formula & symmetry & theory & ⟨q_Bader⟩(Rh) [e] & ⟨q_Bader⟩(Pd) [e] & ⟨q_Bader⟩(Cu) [e] \\
\hline
CuPd2Rh & R3m & r2SCAN & 0.05 & -0.13 & 0.21 \\